DFT results

Task: estimate the AMSET without the carriers' screening of phonons (r²SCAN's bands fitted to HSE06's, with spin-orbit coupling) result for Te8S [C2] (temperature: 300, bands: hse06, carriers: electrons, doping: 19).
Answer: intrinsic electron–polar-phonon scattering rate at 300 K 10.1 per ps and thermoelectric power from AMSET for 10¹⁹ electrons/cm³ at 300 K -136 μV K⁻¹